{"formula": "tetragonal IrNi2Cu", "sg": "No. 123", "xc": "PBEsol", "volume per atom [Å³ per atom]": 11.6}
{"formula": "Ba3SrSSe3", "sg": "Pmmm", "xc": "PET-MAD-S 1.6 (machine-learned potential)", "volume per atom [Å³ per atom]": 34.2}
{"formula": "tetragonal Sr2CaSbCl3", "sg": "No. 123", "xc": "r2SCAN", "calculated bandgap energy [eV]": 1.97}
{"formula": "IrNiCuAl", "sg": "F-43m", "xc": "MACE-MPA-0 (machine-learned potential)", "remark": "without LO-TO splitting", "top zone-centre optical mode [cm⁻¹]": 298}
{"formula": "orthorhombic CsRb2MgBr5", "sg": "No. 71", "case": "(100)-plane biaxial strain: -0.75%", "xc": "r2SCAN", "static k value": 6.4}
{"formula": "monoclinic BiAlO3", "sg": "No. 8", "xc": "PBEsol", "lowest optical-branch frequency at the BZ center (negative for an imaginary mode) [cm⁻¹]": 75.88}
{"formula": "Zn2SbTe", "sg": "P-6m2", "xc": "MACE-MPA-0 (machine-learned potential)", "Hill-averaged shear modulus G_H [GPa]": 5.60, "E_VRH [GPa]": 16.15, "single-crystal elastic constant C11 [GPa]": 49.99, "single-crystal elastic constant C12 [GPa]": 41.78, "single-crystal elastic constant C13 [GPa]": 41.84, "single-crystal elastic constant C33 [GPa]": 67.72}
{"formula": "Cu2SnCl6", "sg": "R3", "xc": "HSE06+D3(BJ)", "volume per atom [Å³ per atom]": 22.5}